DFT results

SbSe$_{2}$ (#164), nanosheet, number of layers: 3 / LDA / DOS within ~0.2 eV of E$_{F}$: 0.572 states/eV per atom
Ca$_{6}$AgGa$_{5}$ intermetallic (#65) / PBEsol / compression modulus: 42 GPa
Ba$_{2}$Y$_{2}$SbAs (#63) / r2SCAN / mean Sb–neighbor distance (4 nearest neighbors): 3.227 Å
copper rhodium oxide CuRh$_{2}$O$_{4}$ (#227), V$_{\mathrm{Cu}}^{×}$, 28-atom supercell / HSE06 / DOS within ~0.4 eV of E$_{F}$: 0.115 states/eV per atom / spin polarisation near the Fermi level: -72.99 % / total magnetic moment per cell: 5 μB / maximum spin magnetic moment on a single atom: 0.745 μB
Sr$_{2}$Zn$_{4}$GaSn$_{3}$ intermetallic (#115), Bi$_{\mathrm{Sn}}$ (4-fold site), 1 of 12 replaced / HSE12 / DOS within ~0.4 eV of E$_{F}$: 0.182 states/eV per atom
HfPtGe (Pnma), (001) surface, 11.5 Å film / HSE06 (remark: doubtful: it includes the strain energy of another functional's geometry) / E$_{surf}$: 2.33 J/m²
NbAgSe3 (No. 63) / r2SCAN / cell volume per atom: 21.4 Å³ per atom
Mo$_{3}$S$_{3}$I (#148), Br$_{\mathrm{I}}$, 1 of 4 replaced / PBEsol / DOS within ~0.4 eV of E$_{F}$: 0.472 states/eV per atom
Al$_{5}$P$_{2}$As$_{3}$ (100) surface (#5), 8.8 Å thick / HSE06 / avg. NN distance r$_{NN}$: 2.322 Å / film thickness (nucleus to nucleus): 8.283 Å / minimum atomic pair distance r$_{min}$: 2.202 Å
Zr4AuIn3 (P4/mmm) / HISS / DOS within ~0.4 eV of E$_{F}$: 0.487 states/eV per atom
PdAuSn intermetallic (#107), Cd$_{\mathrm{Au}}$, 1 of 9 replaced / mBEEF / DOS within ~0.4 eV of E$_{F}$: 0.369 states/eV per atom
SnGe2SeTe2 (Cm), (010) surface, 6.3 Å film / PBEsol (remark: doubtful: the k-mesh, or the interpolation on it, may be too coarse) / theoretical VBM–CBM gap: 0.27 eV